Calculations on Ca1 Pt1 Sn1 (P4/nmm, No. 129) with vdW-DF3-opt2 (remark: without LO-TO splitting) yield a highest zone-center phonon of 200 cm-1. With DFT (r2SCAN), we obtain for Fe1 Nb1 Ti2 V2 (C2/m, No. 12) (-3% equibiaxial strain in (100)) a volume of 14.6 Å³/atom.